| formula | case | theory | remark | 0 K thermochemical threshold energy [eV] |
|---|---|---|---|---|
| gas-phase negative ion formation via e⁻ + HfCl3(OCH2CF3) → HfCl2(OCH2CF3) + Cl⁻ | - | r²SCAN-D4//ωB97X-D3(BJ) | not checked against measurements | 1.70 |
| the gas-phase dissociative ionization e⁻ + FSO3H → HOSFO + O⁺ + 2 e⁻ | parent molecule: fluorosulfonic acid | B2GP-PLYP-D3(BJ)//ωB97X-D3(BJ) | not checked against measurements | 17.87 |
| e + GaCl(PH3) → Cl + Ga(PH3)+ + 2e (dissociative ionization, gas phase) | - | B2GP-PLYP-D3(BJ)//ωB97X-D3(BJ) | not checked against measurements | 9.96 |
| the gas-phase dissociative electron attachment e⁻ + GeH(SiH3) → Ge(SiH3)⁻ + H | - | PBE0-D3(BJ)//ωB97X-D3(BJ) | not checked against measurements | 1.09 |
| ion-pair production in the gas phase (e + MoBr2 → MoBr⁺ + Br⁻ + e) | - | CCSD(T)//ωB97X-D3(BJ) | not checked against measurements | 8.12 |
| TiF4⁻ + C2H4 channel of dissociative attachment to TiF4(C2H4) in the gas phase | - | ωB97M-V//ωB97X-D3(BJ) | not checked against measurements | -1.61 |
| gas-phase dissociative electron attachment e⁻ + CuEt → Cu⁻ + C2H5 | - | B2GP-PLYP-D3(BJ)//ωB97X-D3(BJ) | not checked against measurements | 1.13 |
| gas-phase dissociative ionization e⁻ + isoprene → CH2CHC(CH2)2 + H⁺ + 2 e⁻ | parent molecule: 2-methyl-1,3-butadiene | B2GP-PLYP-D3(BJ)//ωB97X-D3(BJ) | this method's mean absolute error is over its lab check's limit; spin-contaminated | 17.38 |
| the gas-phase dissociative ionization e⁻ + AsMe2(SMe) → AsMe2⁺ + SMe + 2 e⁻ | - | r²SCAN-D4//ωB97X-D3(BJ) | not checked against measurements | 10.47 |
| reaction AsClBr2(g) + e⁻ → AsClBr⁻(g) + Br(g) | - | B2GP-PLYP-D3(BJ)//ωB97X-D3(BJ) | not checked against measurements; a ground state's spin is unsure | 0.77 |
| gas-phase ion-pair formation e⁻ + Zr(MeCp)Me → ZrMe⁺ + MeCp⁻ + e⁻ | - | r²SCAN-D4//ωB97X-D3(BJ) | not checked against measurements | 9.04 |
| gas-phase dissociative electron attachment e⁻ + nacnac → CH3NC(CH3)CHC(CH3)N + CH3⁻ | parent molecule: the neutral radical of the N,N'-dimethyl-2,4-pentanediiminato ligand | r²SCAN-D4//ωB97X-D3(BJ) | not checked against measurements | 2.86 |
| electron-impact cracking of NiCl(NH2) gas to NiCl⁺ + NH2 + 2e⁻ | - | ωB97M-V//ωB97X-D3(BJ) | not checked against measurements | 12.26 |
| gas-phase dissociative ionization e⁻ + Si2H5(NiPr2) → SiH3SiHN(CH(CH3)2)2⁺ + H + 2 e⁻ | parent molecule: (diisopropylamino)disilane | CCSD(T)//ωB97X-D3(BJ) | not checked against measurements | 9.40 |
| Zr(OH) + Cl⁺ + 2e⁻ channel in the electron ionization of gas-phase ZrCl(OH) | - | ωB97M-V//ωB97X-D3(BJ) | not checked against measurements; a ground state's spin is unsure | 18.11 |
| gas-phase dissociative electron attachment e⁻ + SbCl2(NMe2) → SbCl2⁻ + NMe2 | - | B2GP-PLYP-D3(BJ)//ωB97X-D3(BJ) | not checked against measurements; a ground state's spin is unsure | 0.62 |
| the gas-phase ion-pair formation e⁻ + P(NMe2) → P⁻ + NMe2⁺ + e⁻ | - | B2GP-PLYP-D3(BJ)//ωB97X-D3(BJ) | not checked against measurements; a ground state's spin is unsure; the ion is taken intact, though it has a lower isomer | 10.93 |
| reaction SiH3O(g) + e⁻ → SiH3⁻(g) + O(g) | parent molecule: siloxy radical | ωB97M-V//ωB97X-D3(BJ) | not checked against measurements | 3.21 |
| reaction InCl(OH)(g) + e⁻ → In(OH)⁻(g) + Cl(g) | - | B2GP-PLYP-D3(BJ)//ωB97X-D3(BJ) | not checked against measurements | 1.87 |
| electron-impact ion-pair formation from gas-phase AuCl(PF3) producing AuCl⁻ and PF3⁺ | - | B2GP-PLYP-D3(BJ)//ωB97X-D3(BJ) | not checked against measurements | 11.59 |
| gas-phase dissociative electron attachment e⁻ + In(allyl)Me → InMe + allyl⁻ | - | r²SCAN-D4//ωB97X-D3(BJ) | not checked against measurements | 0.17 |
| gas-phase dissociative ionization e⁻ + RhCp(PH3) → RhCp⁺ + PH3 + 2 e⁻ | - | ωB97M-V//ωB97X-D3(BJ) | not checked against measurements; a ground state's spin is unsure | 7.96 |
| the gas-phase dissociative ionization e⁻ + NHSiMe3 → SiMe3⁺ + NH + 2 e⁻ | parent molecule: trimethylsilylaminyl radical | PBE0-D3(BJ)//ωB97X-D3(BJ) | not checked against measurements | 10.06 |
| gas-phase dissociative electron attachment e⁻ + GaCl(NMe2) → Ga(NMe2) + Cl⁻ | - | r²SCAN-D4//ωB97X-D3(BJ) | not checked against measurements | -0.91 |
| gas-phase negative ion formation via e⁻ + GeF(NH2)3 → Ge(NH2)3 + F⁻ | - | ωB97M-V//ωB97X-D3(BJ) | not checked against measurements | 2.27 |
| the gas-phase dissociative ionization e⁻ + PMe → P + CH3⁺ + 2 e⁻ | - | PBE0-D3(BJ)//ωB97X-D3(BJ) | not checked against measurements | 12.80 |
| gas-phase ion-pair formation e⁻ + Cu(OH)(Me-amd) → Cu(OH)⁻ + Me-amd⁺ (rearranged) + e⁻ | Me-amd: N,N'-dimethylacetamidinato | B2GP-PLYP-D3(BJ)//ωB97X-D3(BJ) | not checked against measurements | 9.38 |
| gas-phase dissociative electron attachment e⁻ + B(OiPr) → B + OiPr⁻ | - | CCSD(T)//ωB97X-D3(BJ) | not checked against measurements | 4.46 |
| the gas-phase dissociative ionization e⁻ + AcOMe → CH3C(O)OCH2⁺ + H + 2 e⁻ | parent molecule: methyl acetate | CCSD(T)//ωB97X-D3(BJ) | - | 11.36 |
| electron-impact cracking of GaCl2(OH) gas to GaCl2⁺ + OH + 2e⁻ | - | ωB97M-V//ωB97X-D3(BJ) | not checked against measurements | 12.31 |
| gas-phase negative ion formation via e⁻ + NbCl5(AsH3) → NbCl4(AsH3) + Cl⁻ | - | B2GP-PLYP-D3(BJ)//ωB97X-D3(BJ) | not checked against measurements | -0.44 |
| the gas-phase dissociative ionization e⁻ + W(NO) → W + NO⁺ + 2 e⁻ | - | PBE0-D3(BJ)//ωB97X-D3(BJ) | not checked against measurements; a ground state's spin is unsure | 12.64 |